TiWO5 (P4/n, tetragonal) by r2SCAN+U+rVV10 → calculated E_g^dir 3.21 eV